## cubic Al$_2$La [Fd$\bar{3}$m, no. 227], $\mathrm{V_{Al}}$-$\mathrm{O_{i}}$ pair
PBEsol results
remark: not checked against measurements
defect formation energy relative to the lowest-energy O site at the Al-rich limit where a native defect becomes spontaneous: 1.86 eV
defect formation energy relative to the lowest-energy O site at the La-rich limit where a native defect becomes spontaneous: 0.66 eV
ΔE$_f$ relative to the most stable O site (midpoint chemical potentials): 1.26 eV